ordered Ga0.75In0.25P0.75Sb0.25 (Amm2, #38) was studied in WC, where its ΔHf equals -0.3 eV per atom.
the lanthanum nickel zinc boride La2NiZnB (P4/mmm, #123) was studied in SCAN+rVV10, where its atomic volume equals 22 Å³/atom.
Mg2CoSn (P63/mmc) was studied in r2SCAN, where its frequency of the lowest Γ-point optical mode (negative values denote imaginary frequencies) equals 83.59 1/cm.
Within MS-PBEl, AgCuBi intermetallic (I4mm, #107) is found to have an atomic volume of 20 Å³/atom.
BaCuZnGa2 intermetallic (I-4m2, #119) was studied in LDA, where its D(E) averaged from about 0.2 eV below to about 0.2 eV above EF equals 0.637 states/eV per atom.
Within PBEsol, CrB-type MnB is found to have a D(E) averaged from about 0.2 eV below to about 0.2 eV above EF of 0.625 states/eV per atom, an average electron speed at the Fermi level of 2.648 10⁵ m/s, a spin polarization near EF of 17.82 % and a max. atomic spin moment ms of 1.657 μB.
Within PBEsol, the calcium zinc oxide CaZn5O6 (P31m, #157) is found to have a harmonic mean of the directional hole effective masses of 0.719 m_0, a GH of 33.91 GPa, an isotropic Young's modulus in the Voigt–Reuss–Hill (VRH) scheme of 93.60 GPa, an elastic stiffness coefficient c11 of 179.9 GPa and an elastic stiffness coefficient c12 of 114.5 GPa.
the thallium cadmium rhodium chloride TlCdRhCl6 (P312, #149) (+1% equibiaxial strain in (10-10)) was studied in PET-OMAD-S (machine-learned potential), where its atomic volume equals 28 Å³/atom.
Within PET-OMat-S (machine-learned potential), Pb2MgSn2S5 (R-3m) is found to have a ΔHf of -0.6 eV per atom.
Nb4C3N (P4/mmm) was studied in PBEsol, where its frequency of the lowest Γ-point optical mode (negative values denote imaginary frequencies) equals 141.7 1/cm.
Li5Cd4 intermetallic (P-3m1, #164) was studied in PBEsol, where its ΔHf equals -0.2 eV per atom.
PtPd (Pmmn) was studied in HSEsol, where its calculated energy band gap equals 0.0 eV.
MnCo2Pd (P4mm) was studied in AM05, where its calculated energy band gap equals 0.0 eV.
Sn2CdI4Br2 (C2/m, #12) was studied in rVV10, where its density ρ equals 4.985 g/cm^3, its average nearest-neighbour interatomic distance equals 3.030 angstrom, its unit-cell edge length a equals 15.13 angstrom, its lattice constant b equals 4.386 angstrom, its unit-cell edge length c equals 10.51 angstrom and its angle between the a and c axes of the conventional cell equals 103.8 degrees.
the cadmium tin oxide CdSnO3 (Cmcm, #63) was studied in HSE06, where its calculated energy band gap equals 2.4 eV. As measured, CdSnO3 (perovskite) has a band gap of 3.0 eV.
Hf2ZrNi intermetallic (P4/mmm, #123) was studied in rSCAN, where its ΔHf equals -0.2 eV per atom.